Calculated properties

When N migration by the interstitial mechanism in RuAl (Pm-3m) (under 1 bar each of NH3 and H2, as if the solution stayed dilute and no compound formed) is calculated with PBEsol + harmonic transition-state theory on rescaled r2SCAN geometries and vibrations (remark: not checked against measurements), the log₁₀ of the permeability Φ (atoms m⁻¹ s⁻¹) at 100 °C is -18.4, the log₁₀ of the permeability Φ (atoms m⁻¹ s⁻¹) at 400 °C is 0.5 and the log₁₀ of the permeability Φ (atoms m⁻¹ s⁻¹) at 800 °C is 9.4.
When an O atom (of a hydroxyl; neighbours Zn at 2.03 Å (which has 3 O), In at 2.26 Å (5 O), In at 2.27 Å (6 O); H at 0.987 Å; 0.99 Å from the defect) at an O vacancy holding two H (charge +2; as one H on metal and a hydroxyl; the missing O was bonded to 3 In and 1 Zn; nearest metals In at 1.8 Å, Zn at 2.0 Å, In at 2.4 Å, In at 2.6 Å and Ga at 3.5 Å) in InGaZnO4 (amorphous) is calculated with r2SCAN (remark: such values missed their lab check; a learned potential made the glass; includes a lasting rearrangement of the glass), the ¹⁷O quadrupolar coupling constant C_Q is -5.22 MHz and the EFG asymmetry parameter η is 0.12.
We ran r2SCAN-D4//ωB97X-D3(BJ) on the process e⁻ + SiF2(NH3) → SiF2⁻ + NH3 (DEA, gas phase) (remark: not checked against measurements) and found that its thermodynamic energy threshold E_thr at 0 K is 0.23 eV.
When the reaction ZrI4* → ZrI3* + I* on Si-terminated ZrSi2(021) (axes c < a < b) is calculated with harmonic transition-state theory on optB88-vdW//rev-vdW-DF2 (remark: the same calculation in rev-vdW-DF2 missed its lab check on barriers), the 200 °C forward rate constant, log10(k/s⁻¹) is 11.3, the 300 °C forward rate constant, log10(k/s⁻¹) is 11.5, the 400 °C forward rate constant, log10(k/s⁻¹) is 11.6, the log10(k_rev/s⁻¹) at 300 °C, per site at unit coverages is 4.6 and the common logarithm of the reaction probability per molecule striking the surface from the gas at 300 °C is 0.0.
When O vacancy in the vicinity of the a-SiO2/a-Al2O3 interface (a-Al2O3 side, 2.1 Å from interface 1, site with 3 Al nearest neighbors) is calculated with HSE06 (remark: one site in one model; a metastable level; an unsure charge correction; a lower structure may be missing; this method missed its lab check; includes rebonding), the vertical defect level above the valence band edge of amorphous Al2O3, charge state +1 to +2 is 1.34 eV, the reorganisation energy released in charge state +2 after vertical charge transition from +1 is 3.05 eV and the ΔQ (+2/+1) is 16.2 amu^½ Å.
When the Langmuir–Hinshelwood step MoCl5* + AlH2* → MoCl4* + AlH2Cl* on Mo(110) is calculated with optB88-vdW//rev-vdW-DF2 (remark: the same calculation in rev-vdW-DF2 missed its lab check; only an estimate, as no saddle converged), the activation barrier with respect to the separately adsorbed reactants is 0.29 eV.
We ran harmonic transition-state theory on rev-vdW-DF2 on the reaction acac* → CH3C(O)CHC(CH2)O* + H* on Cu(111) (acac: acetylacetonate) (remark: this method missed its lab check on barriers) and found that its 200 °C forward rate constant, log10(k/s⁻¹) is 1.3, its 300 °C forward rate constant, log10(k/s⁻¹) is 3.1, its 400 °C forward rate constant, log10(k/s⁻¹) is 4.4 and its log10(k_rev/s⁻¹) at 300 °C, per site at unit coverages is 7.3.
When O vacancy in the vicinity of the a-InGaZnO4/a-Al2O3 interface (d = 5.1 Å from interface 2 into a-Al2O3, local coordination 3 × Al, E_F = E_V (a-InGaZnO4), μ ref. O2 molecule) is calculated with r2SCAN (remark: one site in one model; includes a wider rearrangement of the stack; not converged with the cell's size; a lower structure may be missing; not checked against measurements), the E_form(q = +2) is -0.06 eV.
When the (1 0 0) facet of cubic AlPd (P2_13) (outer planes as cut: AlPd/AlPd/Al/Pd at depths of 0.0/1.5/2.4/2.5 Å) is calculated with RPBE//rev-vdW-DF2 (remark: not checked against measurements), the surface energy γ is 1.71 J/m2.
We ran DD-RSH-CAM on the Y(Mg) defect in tetragonal MgF2 (remark: a lower state may be missing; this method missed its lab check on levels) and found that its zero-phonon line energy E_ZPL for capture of a hole by the defect with charge 0 is 12.15 eV, its relaxation energy E_rel (hole capture, initial charge 0) is 1.65 eV, its mean energy of the phonons coupled to hole capture by a centre of charge 0 is 59 meV, its lower bound on the Huang–Rhys factor S for hole capture in charge state 0 is 27.8, its classical barrier for nonradiative hole capture in charge state 0 is 16.67 eV and its E_em (radiative h⁺ capture, initial charge 0) is 10.50 eV.
When the gas-phase reaction Ge(NHMe)4 → GeH(NHMe)3 + HN=CH2 is calculated with PBE0-D3(BJ) (remark: not checked against measurements), the enthalpy of reaction at 298 K is 138.3 kJ/mol and the entropy of reaction at 298 K and 1 bar is 167 J/(mol K).
When the reaction SiF2I2* → SiF2I* + I* on Si-terminated MnP-type RhSi(011) (axes b < a < c) is calculated with harmonic transition-state theory on rev-vdW-DF2 (remark: this method missed its lab check on barriers), the 200 °C forward rate constant, log10(k/s⁻¹) is 11.9, the 300 °C forward rate constant, log10(k/s⁻¹) is 12.1, the 400 °C forward rate constant, log10(k/s⁻¹) is 12.2, the log10(k_rev/s⁻¹) at 300 °C, per site at unit coverages is -1.4 and the common logarithm of the reaction probability per molecule striking the surface from the gas at 300 °C is -0.1.
When an O atom (bonded to 3 In and 1 Ga; 3.58 Å from the defect) at interstitial H (charge -1; as a hydroxyl; nearest metals In at 2.6 Å, In at 2.6 Å, In at 3.2 Å, Ga at 3.2 Å and In at 3.3 Å) in amorphous In-Ga mixed oxide with a molar In-to-Ga ratio of 3:1 is calculated with HSE06 on r2SCAN geometries (remark: such values missed their lab check; a learned potential made the glass; it may ionize in a larger cell; metals trap two of the electrons, and in HSE06 such forms are almost never as stable as charge +1), the ¹⁷O quadrupolar coupling constant C_Q is -1.28 MHz.
When gaseous Mo(PF3)4 is calculated with PBE0-D3(BJ), the molecular dipole moment is 3.60 D, the orbital energy of the HOMO is -7.29 eV, the calculated energy difference between the LUMO and the HOMO is 4.14 eV, the vibrational zero-point energy is 113.5 kJ/mol, the S°(298 K) is 611 J/(mol K) and the calculated harmonic wavenumber of the strongest IR absorption band is 875 1/cm.
When the CCC(CH3)CO adsorbate on Ru(10-15) is calculated with rev-vdW-DF2, the minimum bond length from adsorbed-species carbon to surface ruthenium is 1.96 angstrom, the minimum bond length from adsorbed-species oxygen to surface ruthenium is 2.07 angstrom, the r_max(C–C), adsorbate-internal bonds is 1.50 angstrom, the C–H bond distance in the adsorbate is 1.10 angstrom and the C–O bond distance in the adsorbate is 1.31 angstrom.
We ran ωB97M-V//ωB97X-D3(BJ) on the gas-phase dissociation Mo(NtBu)(NMe2)⁺ → Mo(NMe2)⁺ + NtBu (remark: not checked against measurements; a ground state's spin is unsure) and found that its E_diss at 0 K is 4.44 eV.
When the gas-phase dissociative electron attachment e⁻ + AlMe2(SiCl3) → AlMe2 + SiCl3⁻ is calculated with PBE0-D3(BJ)//ωB97X-D3(BJ) (remark: not checked against measurements), the thermodynamic energy threshold E_thr at 0 K is 0.28 eV.
We ran DD-PBE0 on an interstitial O2 molecule in amorphous In-Ga-Zn oxide (In:Ga:Zn = 3:2:1) (mean over sites beside voids, Fermi level at the conduction band minimum, against O2 gas) (remark: a learned potential made the glass; not checked against measurements, and a related check on crystals missed; without dispersion) and found that its E_form, charge state 0 is 1.19 eV, its E_form, charge state -1 is 0.23 eV and its E_form, charge state -2 is -0.47 eV.
When a pair of neutral Mn and Sb atoms in vacuum (pair energy minus the sum of the isolated-atom energies, lowest state found) is calculated with scalar-relativistic MP2 (remark: not checked against measurements), the interatomic potential at 0.8 Å is 391.0 eV, the interatomic potential at 0.9 Å is 254.1 eV, the interatomic potential at 1 Å is 167.5 eV, the interatomic potential at 1.1 Å is 107.8 eV, the interatomic potential at 1.2 Å is 68.87 eV and the interatomic potential at 1.3 Å is 46.77 eV.
When the bcc Ta(110) / fcc Cu(111) junction (listed from the bottom up, matched at 10:14 surface cells, strained by up to 1.6%, each crystal's close-packed rows turned from the last one's by 9°) is calculated with PBEsol + spin-orbit coupling + Landauer transport (remark: the same calculation in r2SCAN missed its lab check; an idealized interface), the resistance-area product is 0.823 fΩ m², the average probability that an electron coming from the lower Ta is reflected is 63.4 %, the mean electron reflection probability for incidence from the upper Cu is 42.4 % and the conductance per area from the Landauer formula is 0.6424 ×10¹⁵ S/m².
When an O atom (bonded to 2 In and 2 Zn; 2.95 Å from the defect) at an O vacancy holding one H (charge -1; as H on metal; the missing O was bonded to 2 In and 1 Zn; nearest metals Zn at 1.8 Å, In at 2.1 Å, In at 2.3 Å, In at 3.3 Å and In at 3.4 Å) in a-InGaZnO (In:Ga:Zn = 2:1:3) is calculated with r2SCAN (remark: not checked against measurements; a learned potential made the glass; metals trap two of the electrons, and in HSE06 such forms are almost never as stable as charge +1; includes a lasting rearrangement of the glass; without the cell's charged background, about 0.2 eV higher per unit of positive charge; with the core hole its sign may differ), the initial-state contribution to the O 1s binding energy shift from the average over O atoms in the defect-free film is -0.10 eV and the O 1s binding energy shift in the initial-state approximation, relative to the same atom without the defect is 0.13 eV.
When gaseous SiO(OH)⁻ (singlet, anion of: hydroxooxosilicon) is calculated with ωB97X-D3(BJ), the net Hirshfeld charge on the Si atom is -0.08 e, the Hirshfeld charge of the monatomic O ligand on the Si center is -0.63 e and the Hirshfeld charge on the OH ligand is -0.29 e.
When the reaction CH2CH* → CH2* + CH* on Ni/Si-terminated NiSi(111) is calculated with harmonic transition-state theory on r2SCAN+rVV10//rev-vdW-DF2 (remark: the same calculation in rev-vdW-DF2 missed its lab check on barriers; the barrier may be too low, as DFT didn't follow the whole path), the 200 °C forward rate constant, log10(k/s⁻¹) is -7.3, the 300 °C forward rate constant, log10(k/s⁻¹) is -3.7, the 400 °C forward rate constant, log10(k/s⁻¹) is -1.1 and the log10(k_rev/s⁻¹) at 300 °C, per site at unit coverages is -1.6.
When the appearance of Cl⁺ from gaseous AlCl2Br under electron impact (co-products: AlClBr + 2 e⁻) is calculated with PBE0-D3(BJ)//ωB97X-D3(BJ) (remark: not checked against measurements), the thermodynamic energy threshold E_thr at 0 K is 17.75 eV.
We ran transition-state theory on r2SCAN-D4//PBE0-D3(BJ) on the gas-phase reaction BiH2(SMe) → BiH + MeSH (remark: not checked against measurements; the products need a change of spin) and found that its log10 of the high-pressure-limit unimolecular rate constant k∞ in s⁻¹ at 200 °C is 1.4, its log10 of the high-pressure-limit unimolecular rate constant k∞ in s⁻¹ at 300 °C is 3.5 and its log10 of the high-pressure-limit unimolecular rate constant k∞ in s⁻¹ at 400 °C is 5.0.
We ran ωB97X-D3(BJ) on gaseous CuF2⁻ (singlet, anion of: copper difluoride) and found that its net Hirshfeld charge on the Cu atom is 0.09 e and its per-atom F Hirshfeld charge is -0.55 e.
When a Cl atom (bonded to Si, and to Mg of the surface; Cl-Si 2.13 Å, Cl-surface Mg 2.74 Å) of intact adsorbed Si2Cl6 on clean MgO(100) slab (surface concentration Γ = 0.71 nm⁻²) is calculated with HSE06 ΔSCF on r2SCAN+rVV10 geometries (remark: its lab check passed, but had no case like this; a bond of the surface opens), the Cl 2p3/2 XPS binding energy referred to the vacuum level of the surface before adsorption and calibrated to a single measured peak is 204.00 eV.
When a Ge(Ga)-O(i) pair in β-Ga2O3 (charge +1, on the Ga site with 6 O at 1.94 to 2.08 Å and the O site with 3 Ga at 1.84 to 1.94 Å, atom: O with 1 O at 1.43 Å and 1 Ge at 1.85 Å, part of the defect) is calculated with HSE06 ΔSCF on r2SCAN geometries (remark: such values missed their lab check), the O 1s core-level binding energy shift relative to the average over O sites in the perfect crystal is 2.08 eV.
When the reaction Ta(HN(CH3)2)(N(CH3)2)2(NH2)* → Ta(N(CH3)2)2(NH2)* + HN(CH3)2* on N-terminated ε-TaN(10-11) is calculated with rev-vdW-DF2 (remark: this method puts whole depositions too far uphill), the energy of reaction with all species adsorbed separately is -1.05 eV.
When pseudomorphic Pb on bare ZrN(100) is calculated with r2SCAN+rVV10 (remark: this method missed its lab check on wetting; the program warned about an electronic state), the formation energy per atom of monolayer 3 relative to the unstrained bulk metal is 0.11 eV.
When an O(N)-V(Al) pair in wurtzite AlN (charge +1, spin 3/2, about Cs symmetry, nucleus: Al with 4 N at 1.87 to 1.88 Å, 1.88 Å from the atom with the most spin, mean of 2 alike, the higher in isotropic coupling's size of 2 such) is calculated with HSE06 (remark: a state with opposed spins is lower; the ground state is unsure; the isotropic part lacks core polarization), the a_iso(²⁷Al) is -9.66 MHz and the axial hyperfine coupling constant b of ²⁷Al with A∥ = a + 2b is 0.41 MHz.
We ran ωB97X-D3(BJ) on gaseous FeBr2(CO)4 (name: dibromotetracarbonyliron) and found that its Fe–Br interatomic distance (central atom to ligand) is 2.404 angstrom, its Fe–C interatomic distance (central atom to ligand) is 1.870 angstrom, its θ(Br–Fe–Br) is 180 deg, its Br–Fe–C angle is 90 deg, its minimum bond angle θ(C–Fe–C) is 90 deg and its ∠(C–Fe–C)_max is 180 deg.